Computed values

Calculations on ScCo6As4 in P-6m2 with DFT (r2SCAN) yield a net magnetic moment μ of 0.00 μ_B/atom.
Calculations on PuNaRbO$_{3}$ in P2$_{1}$/m with DFT (r2SCAN) yield a net magnetic moment μ of 0.00 μ_B/atom.
Calculations on TiCrLaBaO$_{6}$ in Pmma with r²SCAN+U yield a net magnetic moment μ of 0.00 μ_B/atom.
Calculations on Zn$_{2}$Rh$_{3}$Mn in Cmmm with DFT (r2SCAN) yield a net magnetic moment μ of 0.00 μ_B/atom.
With r²SCAN+U+rVV10, we obtain for C$_{3}$H$_{11}$MnNO$_{8}$P$_{2}$ in P$\bar{1}$ a net magnetic moment μ of 0.00 μ_B/atom.
Calculations on CsAgMnCl6 in P312 with r²SCAN+U+rVV10 yield a net magnetic moment μ of 0.33 μ_B/atom.
With r²SCAN+U, we obtain for VNb$_{3}$RbCl$_{11}$ in Pnma a net magnetic moment μ of 0.00 μ_B/atom.
Calculations on Cu$_{2}$IBr$_{4}$ in P1 with r²SCAN+rVV10 yield a net magnetic moment μ of 0.14 μ_B/atom.
With r²SCAN+rVV10, we obtain for HgCeRbTe$_{3}$ in Cmcm a net magnetic moment μ of 0.00 μ_B/atom.
Calculations on Zn$_{5}$LaCa$_{4}$ in P4/mmm with DFT (r2SCAN) yield a net magnetic moment μ of 0.02 μ_B/atom.
Calculations on Mn$_{2}$Fe$_{3}$NbP$_{6}$O$_{24}$ in R3 with r²SCAN+U yield a net magnetic moment μ of 0.14 μ_B/atom.
Calculations on GaCe in Cmcm with DFT (r2SCAN) yield a net magnetic moment μ of 0.62 μ_B/atom.